Formula, Case, Functional, Remark, Thermochemical threshold at 0 K [eV]
gas-phase ion-pair formation e⁻ + IrCp(C2Me2) → IrCp⁻ + MeC≡CMe⁺ + e⁻, C2Me2: 2-butyne, r²SCAN-D4//ωB97X-D3(BJ), not checked against measurements, 12.25
gas-phase dissociative ionization e⁻ + MeN=CH2 → CH3NCH + H⁺ + 2 e⁻, parent molecule: N-methylmethanimine, B2GP-PLYP-D3(BJ)//ωB97X-D3(BJ), this method's mean absolute error is over its lab check's limit, 17.58
reaction Fe(O2CH)2(g) + e⁻ → Fe(O2CH)⁻(g) + O2CH(g), -, r²SCAN-D4//ωB97X-D3(BJ), not checked against measurements, 3.55
dissociation of an isolated MoF5(OH) molecule into MoF4(OH) and F⁻ upon capture of a free electron, -, r²SCAN-D4//ωB97X-D3(BJ), not checked against measurements, 0.64
formation of the Al(NH3)⁺/H⁻ ion pair in electron collisions with free AlH(NH3) molecules, -, PBE0-D3(BJ)//ωB97X-D3(BJ), not checked against measurements, 7.37
"dissociative electron ionisation of isolated Y(SiH3)Cl2 (products: YCl2, SiH3⁺, 2 e⁻)", -, ωB97M-V//ωB97X-D3(BJ), not checked against measurements, 10.49
gas-phase dissociative electron attachment e⁻ + Ge(OH)(OiPr) → Ge(OiPr) + OH⁻, -, PBE0-D3(BJ)//ωB97X-D3(BJ), not checked against measurements, 2.80
reaction FeI(CO)(g) + e⁻ → FeI⁻(g) + CO(g), -, CCSD(T)//ωB97X-D3(BJ), not checked against measurements, -0.08
gas-phase dissociative ionization e⁻ + ZnMe2(PMe3) → ZnMe(PMe3)⁺ + CH3 + 2 e⁻, -, r²SCAN-D4//ωB97X-D3(BJ), not checked against measurements, 7.33
gas-phase dissociative electron attachment e⁻ + ZnMe(NCO) → ZnMe⁻ + NCO, -, PBE0-D3(BJ)//ωB97X-D3(BJ), not checked against measurements, 3.78
gas-phase electron-impact dissociative ionization HfCl2Br2 + e⁻ → Cl⁺ + HfClBr2 + 2e⁻, -, PBE0-D3(BJ)//ωB97X-D3(BJ), not checked against measurements, 18.15
gas-phase dissociative ionization e⁻ + PH2Et → PH2⁺ + C2H5 + 2 e⁻, -, PBE0-D3(BJ)//ωB97X-D3(BJ), not checked against measurements, 12.84
gas-phase ion-pair formation e⁻ + c-C4H7F → C4H7⁺ (SMILES [CH]1CCC1) + F⁻ + e⁻, parent molecule: fluorocyclobutane, CCSD(T)//ωB97X-D3(BJ), not checked against measurements, 8.53
reaction IrHF3(g) + e⁻ → IrHF2⁻(g) + F(g), -, ωB97M-V//ωB97X-D3(BJ), not checked against measurements, 0.39
the gas-phase dissociative ionization e⁻ + Cr(PF3) → Cr⁺ + PF3 + 2 e⁻, -, B2GP-PLYP-D3(BJ)//ωB97X-D3(BJ), not checked against measurements, 6.84
the gas-phase dissociative electron attachment e⁻ + AsH2(OMe) → AsH(OMe)⁻ + H, -, r²SCAN-D4//ωB97X-D3(BJ), not checked against measurements, 1.93
gas-phase dissociative electron attachment e⁻ + Mg(OH)(OiPr) → Mg(OH)⁻ + OiPr, -, B2GP-PLYP-D3(BJ)//ωB97X-D3(BJ), not checked against measurements, 3.07
gas-phase dissociative ionization e⁻ + MoCp2Me → MoCp2 + CH3⁺ + 2 e⁻, -, B2GP-PLYP-D3(BJ)//ωB97X-D3(BJ), not checked against measurements, 11.68
the gas-phase dissociative electron attachment e⁻ + BMe(OMe)2 → B(OMe)2⁻ + CH3, -, ωB97M-V//ωB97X-D3(BJ), not checked against measurements, 4.05
formation of the TaCl2Br2⁺/Br⁻ ion pair in electron collisions with free TaCl2Br3 molecules, -, ωB97M-V//ωB97X-D3(BJ), not checked against measurements, 6.60
gas-phase ion-pair formation e⁻ + GeEt → Ge⁻ + C2H5⁺ + e⁻, -, CCSD(T)//ωB97X-D3(BJ), not checked against measurements, 9.23
gas-phase ion-pair formation e⁻ + SbH2(vinyl) → SbH(vinyl)⁺ + H⁻ + e⁻, -, PBE0-D3(BJ)//ωB97X-D3(BJ), not checked against measurements, 9.85
reaction BHBr(g) + e⁻ → BBr⁺(g) + H(g) + 2e⁻, -, PBE0-D3(BJ)//ωB97X-D3(BJ), not checked against measurements, 12.40
gas-phase dissociative ionization e⁻ + Zr(CH2SiMe3)Cl3 → ZrCl3⁺ + CH2SiMe3 + 2 e⁻, -, PBE0-D3(BJ)//ωB97X-D3(BJ), not checked against measurements, 10.95
reaction AlCl(NH2)2(g) + e⁻ → AlCl(NH2)⁻(g) + NH2(g), -, r²SCAN-D4//ωB97X-D3(BJ), not checked against measurements, 2.82
"dissociative electron ionisation of isolated SnCl(OH)2 (products: SnCl(OH), OH⁺, 2 e⁻)", -, CCSD(T)//ωB97X-D3(BJ), not checked against measurements, 14.68
gas-phase ion-pair formation e⁻ + TiCl(NMe2)2 → Ti(NMe2)2⁺ + Cl⁻ + e⁻, -, PBE0-D3(BJ)//ωB97X-D3(BJ), not checked against measurements, 7.27
polar dissociation of an isolated Si(CF3)Cl molecule to SiCl⁺ and CF3⁻ by electron impact, -, r²SCAN-D4//ωB97X-D3(BJ), not checked against measurements, 8.66
gas-phase dissociative electron attachment e⁻ + GeMeEt → GeEt + CH3⁻, -, ωB97M-V//ωB97X-D3(BJ), not checked against measurements, 2.68
loss of a neutral Ga atom on electron ionization of gaseous Ga(OH) to leave OH⁺ and 2 free electrons, -, r²SCAN-D4//ωB97X-D3(BJ), not checked against measurements, 17.62
fragmentation of a free XeF molecule into Xe⁺ + F⁻ by inelastic electron scattering, -, ωB97M-V//ωB97X-D3(BJ), not checked against measurements, 8.87
gas-phase electron-impact dissociative ionization Ir(O)H + e⁻ → H⁺ + IrO + 2e⁻, -, r²SCAN-D4//ωB97X-D3(BJ), not checked against measurements; a ground state's spin is unsure, 16.94